With rev-vdW-DF2 with HSE06 band edges, we obtain for Cd on Pb's site in galena (PbS) [Fm-3m] (with the pure elements as reservoirs) (remark: not checked against measurements) a defect formation energy with E_F halfway between the VBM and CBM of 0.16 eV and a stable charge state q at midgap E_F of 0.00 e.